monoclinic lead cadmium telluride (Pb$_{3}$CdTe$_{4}$) [No. 12] was studied in r2SCAN, where its mean interatomic distance between tellurium and its 6 nearest neighbouring atoms equals 3.215 Å.